Compound & Case & Theory & Remark & Result \\
\hline
isolated neutral Be–I diatomic system & collision treated classically, repulsive wall only, lowest state found, as a function of relative translational energy & scalar-relativistic Hartree-Fock & not checked against measurements; the basis may hold a barely bound electron too tightly & cross section for momentum transfer at an energy of 3000 eV 0.256 Å² \\
isolated neutral Ba–Hg diatomic system & collision treated classically, repulsive wall only, lowest state found, as a function of relative translational energy & scalar-relativistic PBE0 & not checked against measurements & cross section for momentum transfer at an energy of 100 eV 6.07 Å²; cross section for momentum transfer at an energy of 300 eV 3.96 Å²; cross section for momentum transfer at an energy of 1000 eV 2.33 Å²; cross section for momentum transfer at an energy of 3000 eV 1.30 Å² \\
isolated neutral Sr–Hg diatomic system & collision treated classically, repulsive wall only, lowest state found, as a function of relative translational energy & scalar-relativistic LDA & not checked against measurements & cross section for momentum transfer at an energy of 100 eV 5.38 Å²; cross section for momentum transfer at an energy of 300 eV 3.44 Å²; cross section for momentum transfer at an energy of 1000 eV 1.98 Å²; cross section for momentum transfer at an energy of 3000 eV 1.09 Å² \\
isolated neutral Te–I diatomic system & collision treated classically, repulsive wall only, lowest state found, as a function of relative translational energy & scalar-relativistic PBE0 & not checked against measurements & cross section for momentum transfer at an energy of 100 eV 6.13 Å²; cross section for momentum transfer at an energy of 300 eV 3.86 Å²; cross section for momentum transfer at an energy of 1000 eV 2.16 Å²; cross section for momentum transfer at an energy of 3000 eV 1.15 Å² \\
an isolated pair of neutral Al and Te atoms & lowest electronic state found, classical scattering by the repulsive part of the potential, by centre-of-mass energy & scalar-relativistic r²SCAN & not checked against measurements & cross section for momentum transfer at an energy of 100 eV 4.00 Å²; cross section for momentum transfer at an energy of 300 eV 2.37 Å²; cross section for momentum transfer at an energy of 1000 eV 1.21 Å²; cross section for momentum transfer at an energy of 3000 eV 0.572 Å² \\
an isolated pair of neutral S and Zr atoms & lowest electronic state found, classical scattering by the repulsive part of the potential, by centre-of-mass energy & scalar-relativistic ωB97M-V & not checked against measurements & cross section for momentum transfer at an energy of 100 eV 3.96 Å²; cross section for momentum transfer at an energy of 300 eV 2.39 Å²; cross section for momentum transfer at an energy of 1000 eV 1.16 Å²; cross section for momentum transfer at an energy of 3000 eV 0.556 Å² \\
isolated neutral Be–Kr diatomic system & collision treated classically, repulsive wall only, lowest state found, as a function of relative translational energy & scalar-relativistic PBE0 & not checked against measurements & cross section for momentum transfer at an energy of 100 eV 2.37 Å²; cross section for momentum transfer at an energy of 300 eV 1.17 Å²; cross section for momentum transfer at an energy of 1000 eV 0.494 Å²; cross section for momentum transfer at an energy of 3000 eV 0.187 Å² \\
isolated neutral As–Tl diatomic system & collision treated classically, repulsive wall only, lowest state found, as a function of relative translational energy & scalar-relativistic r²SCAN & not checked against measurements & cross section for momentum transfer at an energy of 100 eV 4.91 Å²; cross section for momentum transfer at an energy of 300 eV 3.22 Å²; cross section for momentum transfer at an energy of 1000 eV 1.85 Å²; cross section for momentum transfer at an energy of 3000 eV 1.02 Å² \\
isolated neutral Sr–Cs diatomic system & collision treated classically, repulsive wall only, lowest state found, as a function of relative translational energy & scalar-relativistic CCSD(T) & not checked against measurements & cross section for momentum transfer at an energy of 100 eV 6.26 Å²; cross section for momentum transfer at an energy of 300 eV 3.69 Å²; cross section for momentum transfer at an energy of 1000 eV 1.92 Å² \\
an isolated pair of neutral P and Ru atoms & lowest electronic state found, classical scattering by the repulsive part of the potential, by centre-of-mass energy & scalar-relativistic Hartree-Fock & not checked against measurements & cross section for momentum transfer at an energy of 100 eV 3.71 Å²; cross section for momentum transfer at an energy of 300 eV 2.30 Å²; cross section for momentum transfer at an energy of 1000 eV 1.16 Å²; cross section for momentum transfer at an energy of 3000 eV 0.561 Å² \\
an isolated pair of neutral Si and Ag atoms & lowest electronic state found, classical scattering by the repulsive part of the potential, by centre-of-mass energy & scalar-relativistic Hartree-Fock & not checked against measurements & cross section for momentum transfer at an energy of 100 eV 3.68 Å²; cross section for momentum transfer at an energy of 300 eV 2.31 Å²; cross section for momentum transfer at an energy of 1000 eV 1.17 Å²; cross section for momentum transfer at an energy of 3000 eV 0.561 Å² \\
an isolated pair of neutral Mg and Bi atoms & lowest electronic state found, classical scattering by the repulsive part of the potential, by centre-of-mass energy & scalar-relativistic ωB97M-V & not checked against measurements & cross section for momentum transfer at an energy of 100 eV 4.18 Å²; cross section for momentum transfer at an energy of 300 eV 2.53 Å²; cross section for momentum transfer at an energy of 1000 eV 1.30 Å²; cross section for momentum transfer at an energy of 3000 eV 0.645 Å² \\
isolated neutral Cr–Ta diatomic system & collision treated classically, repulsive wall only, lowest state found, as a function of relative translational energy & scalar-relativistic r²SCAN & not checked against measurements & cross section for momentum transfer at an energy of 100 eV 3.79 Å²; cross section for momentum transfer at an energy of 300 eV 2.53 Å²; cross section for momentum transfer at an energy of 1000 eV 1.49 Å²; cross section for momentum transfer at an energy of 3000 eV 0.817 Å² \\
an isolated pair of neutral Ge and Zr atoms & lowest electronic state found, classical scattering by the repulsive part of the potential, by centre-of-mass energy & scalar-relativistic r²SCAN & not checked against measurements & cross section for momentum transfer at an energy of 100 eV 4.38 Å²; cross section for momentum transfer at an energy of 300 eV 2.69 Å²; cross section for momentum transfer at an energy of 1000 eV 1.45 Å²; cross section for momentum transfer at an energy of 3000 eV 0.774 Å² \\
an isolated pair of neutral Br and Mo atoms & lowest electronic state found, classical scattering by the repulsive part of the potential, by centre-of-mass energy & scalar-relativistic LDA & not checked against measurements & cross section for momentum transfer at an energy of 100 eV 4.65 Å²; cross section for momentum transfer at an energy of 300 eV 2.93 Å²; cross section for momentum transfer at an energy of 1000 eV 1.56 Å²; cross section for momentum transfer at an energy of 3000 eV 0.826 Å² \\
isolated neutral C–Si diatomic system & collision treated classically, repulsive wall only, lowest state found, as a function of relative translational energy & scalar-relativistic LDA & not checked against measurements & cross section for momentum transfer at an energy of 100 eV 1.77 Å²; cross section for momentum transfer at an energy of 300 eV 0.888 Å²; cross section for momentum transfer at an energy of 1000 eV 0.372 Å²; cross section for momentum transfer at an energy of 3000 eV 0.135 Å² \\
isolated neutral Mo–Hf diatomic system & collision treated classically, repulsive wall only, lowest state found, as a function of relative translational energy & scalar-relativistic LDA & not checked against measurements & cross section for momentum transfer at an energy of 100 eV 4.57 Å²; cross section for momentum transfer at an energy of 300 eV 3.12 Å²; cross section for momentum transfer at an energy of 1000 eV 1.86 Å²; cross section for momentum transfer at an energy of 3000 eV 1.05 Å² \\
isolated neutral H–Xe diatomic system & collision treated classically, repulsive wall only, lowest state found, as a function of relative translational energy & scalar-relativistic MP2 & not checked against measurements & cross section for momentum transfer at an energy of 100 eV 1.33 Å²; cross section for momentum transfer at an energy of 300 eV 0.596 Å²; cross section for momentum transfer at an energy of 1000 eV 0.216 Å²; cross section for momentum transfer at an energy of 3000 eV 0.0698 Å² \\
isolated neutral B–Sr diatomic system & collision treated classically, repulsive wall only, lowest state found, as a function of relative translational energy & scalar-relativistic r²SCAN & not checked against measurements & cross section for momentum transfer at an energy of 100 eV 2.52 Å²; cross section for momentum transfer at an energy of 300 eV 1.36 Å²; cross section for momentum transfer at an energy of 1000 eV 0.590 Å²; cross section for momentum transfer at an energy of 3000 eV 0.242 Å² \\
an isolated pair of neutral Cu and Ta atoms & lowest electronic state found, classical scattering by the repulsive part of the potential, by centre-of-mass energy & scalar-relativistic r²SCAN & not checked against measurements & cross section for momentum transfer at an energy of 100 eV 4.11 Å²; cross section for momentum transfer at an energy of 300 eV 2.69 Å²; cross section for momentum transfer at an energy of 1000 eV 1.57 Å²; cross section for momentum transfer at an energy of 3000 eV 0.888 Å² \\
an isolated pair of neutral Mn and Pt atoms & lowest electronic state found, classical scattering by the repulsive part of the potential, by centre-of-mass energy & scalar-relativistic MP2 & not checked against measurements; less sure, as one determinant describes the pair poorly; far from CCSD(T), as second order isn't enough & cross section for momentum transfer at an energy of 100 eV 4.14 Å² \\
an isolated pair of neutral Mg and Cs atoms & lowest electronic state found, classical scattering by the repulsive part of the potential, by centre-of-mass energy & scalar-relativistic Hartree-Fock & not checked against measurements & cross section for momentum transfer at an energy of 100 eV 4.43 Å²; cross section for momentum transfer at an energy of 300 eV 2.42 Å²; cross section for momentum transfer at an energy of 1000 eV 1.20 Å²; cross section for momentum transfer at an energy of 3000 eV 0.560 Å² \\
isolated neutral Pd–Pb diatomic system & collision treated classically, repulsive wall only, lowest state found, as a function of relative translational energy & scalar-relativistic CCSD(T) & not checked against measurements & cross section for momentum transfer at an energy of 100 eV 5.76 Å²; cross section for momentum transfer at an energy of 300 eV 3.80 Å²; cross section for momentum transfer at an energy of 1000 eV 2.18 Å² \\
isolated neutral I–Hf diatomic system & collision treated classically, repulsive wall only, lowest state found, as a function of relative translational energy & scalar-relativistic r²SCAN & not checked against measurements & cross section for momentum transfer at an energy of 100 eV 5.85 Å²; cross section for momentum transfer at an energy of 300 eV 3.71 Å²; cross section for momentum transfer at an energy of 1000 eV 2.09 Å²; cross section for momentum transfer at an energy of 3000 eV 1.17 Å² \\